Simulation summary

Q: What does DFT-PBEsol give for TaFe2Ni intermetallic in P4/mmm (pressurized to 2.5 GPa) (remark: without LO-TO splitting)?
A: The maximum zone-center phonon frequency (no LO-TO splitting) is 280 1/cm.